First-principles data

Compound & Symmetry & System & lab value & Functional & Remark & Computed bandgap [eV] \\
\hline
GeS & - & sheet, on the lattice of GeSe & - & PBE & - & 1.7 \\
rhombohedral ordered Ge0.5Si2.5N4 & R-3m, #166 & - & - & PBE0@PBE & - & 4.5 \\
cubic ordered Sn0.5Ge0.5 & F-43m, #216 & pressurized to 6 GPa & - & HSE06+D3(BJ) & - & 0.8 \\
B2 TiAu & Pm-3m, #221 & - & - & SCAN & - & 0.0 \\
orthorhombic HfZrTi2O8 & C222, #21 & under uniaxial strain of +1% in the [010] direction & - & PBEsol & - & 2.3 \\
Sn2HfGeN4 & Cm & +2.25% uniaxial strain along [100], other dimensions held & - & HSE06@PBE & - & 2.0 \\
cubic zinc sulphate & F-43m, #216 & - & - & r²SCAN & - & 5.3 \\
monoclinic ordered Hf0.125Ti0.875Si & Cm, #8 & under uniaxial strain of -1.6% in the [010] direction & - & PBE & - & 0.0 \\
rhombohedral Ge2Si2C & R3m, #160 & biaxial ε∥ = -2%, (0001) plane & - & GFN1-xTB (tight binding) & - & 0.0 \\
trigonal TaMoS2Se2 & P3m1, #156 & - & - & PW91 & - & 0.0 \\
GeSi3O8 & C2 & at 12 GPa & - & HSE06@PBE & - & 6.8 \\
trigonal Ba3Sn2RuO9 & P-3m1, #164 & - & - & PBEsol & - & 0.0 \\
trigonal GeBiSb3Te7 & P3m1, #156 & - & - & LDA & doubtful: the gap is so narrow that the bands may be crossed or inverted & 0.1 \\
cubic germanium monotelluride & - & - & GeTe (R3m): optical gap 0.8 eV (crystalline, approximate absorption edge, probably Burstein-shifted above the true gap) & PBEsol & - & 0.2 \\
HfNbSe4 & - & ultrathin sheet & - & WC & - & 0.0 \\
Li7Pb2 & Cmmm & - & - & revPBE & - & 0.0 \\